At the r2SCAN+rVV10 level, a gain peak (mostly the Si-H stretch of SiH3 bonded to Si) in the infrared difference spectrum (after less before, reacting groups only, field normal to the surface, 20 cm-1 line width) of the step SiH4(g) → SiH3* + H* (at two bonded surface atoms (bare Si and bare Si)) on H/Si(110) (H-capped everywhere but the reacting site) (1.3 nm² supercell) (remark: not checked against measurements; this method's intensities are noisy on Si and Ge, and weak ones by twofold or more; the product may have lower forms) shows an IR intensity gain per cell, expressed as a single line of equal peak height of 27 km/mol.
According to r2SCAN+rVV10, a gain peak (mostly the O-H stretch of weakly hydrogen-bonded OH bonded to Si) in the infrared difference spectrum (after less before, reacting groups only, field normal to the surface, 20 cm-1 line width) of the step O-H* + Si(nPr)Cl3 → O-SiCl3* + C3H8 on hydroxylated α-cristobalite SiO2(101) (single silanols, 4.9 OH/nm²) (1.6 nm² supercell) (remark: not checked against measurements; the product may have lower forms) has an IR intensity gain per cell, expressed as a single line of equal peak height of 83 km/mol.